Calculated properties

Formula	Symmetry	Theory	Result
monoclinic VCr3Mn2	Cm	r2SCAN meta-GGA	field gradient Vzz (V) 0.33 ×10²¹ V/m²; field gradient's asymmetry (V) 0.91; quadrupole coupling size (V) 0.413 MHz; highest NQR line (V) 0.081 MHz
monoclinic Ca4DyO(BO3)3	Cm	r2SCAN meta-GGA	mean Bader charge (Ca) 1.61 e; mean Bader charge (Dy) 2.23 e; mean Bader charge (B) 2.40 e; mean Bader charge (O) -1.59 e
orthorhombic LaPt2Si	Cmcm	r2SCAN meta-GGA	resistivity times mean free path along worst axis 14.9 ×10⁻¹⁶ Ω m²
hexagonal SrPd2Ga3	P6/mmm	r2SCAN meta-GGA	mean Bader basin volume (Sr) 18.1 Å³; mean Bader basin volume (Pd) 20.0 Å³; mean Bader basin volume (Ga) 17.9 Å³
orthorhombic YHfAg6	Pmm2	r2SCAN meta-GGA	states at the Fermi level per eV per atom of its element (Y 4d) 0.68; states at the Fermi level per eV per atom of its element (Hf 5d) 1.41; states at the Fermi level per eV per atom of its element (Ag 4d) 0.046
orthorhombic Ba7GeN6	Pbcn	r2SCAN meta-GGA	field gradient Vzz (Ge) -0.84 ×10²¹ V/m²; field gradient's asymmetry (Ge) 0.89; quadrupole coupling size (Ge) 3.99 MHz; highest NQR line (Ge) 0.620 MHz
Y7Sn3C2	I4/mmm	r2SCAN meta-GGA	absorption of a small sphere in water (400 to 700 nm) 15 μm²/μm³; absorption of a small sphere in water (700 to 1350 nm) 4.9 μm²/μm³
monoclinic Ga2AlAsTe3	Cm	r²SCAN+rVV10	electron density of states mass 0.46 m_e; effective density of conduction states at 300 K 8e+18 per cm³; distance to the next conduction band 0.19 eV; hole mass 0.53 m_e; hole density of states mass 1.6 m_e; effective density of valence states at 300 K 5.2e+19 per cm³
triclinic La7Nb3W4O30	P-1	HSE06 hybrid DFT	theoretical band gap 4.85 eV
hexagonal SrPdAl9	P6_3/mmc	r2SCAN meta-GGA	states at the Fermi level 0.28 per eV per atom
hexagonal GdCd3	P6_3/mmc	r2SCAN meta-GGA	interband ε2 (3 eV) 9.8; interband ε2 (5 eV) 6.3
orthorhombic Pd4TlSb2As	Imm2	r2SCAN meta-GGA	mean Bader basin volume (Pd) 18.2 Å³; mean Bader basin volume (Tl) 23.3 Å³; mean Bader basin volume (Sb) 22.2 Å³; mean Bader basin volume (As) 18.2 Å³